Simulation summary

Q: What does r2SCAN give for MgF2 (P4_2/mnm) (rutile-type, (110)[001] shear, all other stress components relaxed)?
A: The shear modulus (at small strain) is 58 GPa.